compound	symmetry	case	theory	remark	result
Cd2MnHgTe4	Pmm2, #25	-	r²SCAN	-	largest on-site spin moment 4.498 μB
MnSnSe4	C2/m	sheet, 1 layer	r²SCAN	-	largest on-site spin moment 3.379 μB
BaRuO4	I41/a, #88	-	r²SCAN	not the ground state	largest on-site spin moment 1.108 μB
VNCl4	P-1, #2	substitutional O impurity at the N site (O_N), 1-in-6 replacement	rVV10	doubtful: differences from other cells or methods may come from unequal k-meshes, smearings or other settings	largest on-site spin moment 0.750 μB
Sc15RuN16	Im-3m, #229	-	HSE	-	largest on-site spin moment 0.757 μB
La2CoAlO6	R-3	(11-20) surface, 5.4 Å film	PBEsol+SOC	-	largest on-site spin moment 1.559 μB; maximum absolute site-resolved orbital moment m_orb 0.132 μB
BeV2O6	C2, #5	neutral O vacancy defect (Va_O) (site 1 of 3), calculated in a cell of 36 atoms	GGA-PBEsol	doubtful: differences from other cells or methods may come from unequal k-meshes, smearings or other settings	largest on-site spin moment 0.750 μB
ErMnO3	Pnma	(001) surface, 5.2 Å film	PBEsol+SOC	-	largest on-site spin moment 3.421 μB; maximum absolute site-resolved orbital moment m_orb 3.189 μB
Cs2NiP2S6	P21/c, #14	-	r²SCAN	-	largest on-site spin moment 1.454 μB
KHS	Pmc21, #26	substitutional P impurity at the S site (PS) (site 2 of 2), 1-in-8 replacement	DD-RSH-CAM	doubtful: differences from other cells or methods may come from unequal k-meshes, smearings or other settings	largest on-site spin moment 0.365 μB
MoCr	-	thin film exposing the (110) face, ~10 Å thick, outermost Cr replaced by Fe	v2-sregTM	doubtful	largest on-site spin moment 1.572 μB
NaCu2H2Se2O10	C2/m	-	PBEsol+SOC	-	largest on-site spin moment 0.275 μB; maximum absolute site-resolved orbital moment m_orb 0.015 μB
Na2Li2IrO4	C2/m	(001) surface, 12.0 Å film	HSE	doubtful: a missing or small moment may come from starting with too little spin, or none	largest on-site spin moment 0.000 μB
CoCuF6	C2/m, #12	-	BEEF-vdW	doubtful	largest on-site spin moment 2.847 μB
MgPt2Ni	I4/mmm	(100) surface, 3.9 Å film	HSE	-	largest on-site spin moment 1.271 μB
GdTe2 (100)	P4/nmm, #129	t_film = 8.8 Å	GGA-PBEsol	-	largest on-site spin moment 6.953 μB
O′3-type Na3SbCo2O6 (010)	-	t_film = 4.5 Å	r²SCAN+rVV10	-	largest on-site spin moment 2.472 μB
CsCrSe2	R-3m, #166	-	r²SCAN	-	largest on-site spin moment 3.162 μB
V2CdBr6	C2/m	sheet, 2 layers	LDA	not the ground state	largest on-site spin moment 2.594 μB
Sc3CoCu2 (010)	Cmmm, #65	t_film = 6.7 Å	HSE	doubtful	largest on-site spin moment 1.587 μB
MgV2Cl6	C2/m, #12	2D slab, 2 ML	rVV10	not the ground state	largest on-site spin moment 2.583 μB
CuPtF6	P-1, #2	-	r²SCAN+rVV10	-	largest on-site spin moment 0.782 μB
WMo2Cr	F-43m, #216	-	GGA-PBEsol	-	largest on-site spin moment 0.000 μB
LiCrSe2	P-3m1, #164	-	r²SCAN+rVV10	-	largest on-site spin moment 3.043 μB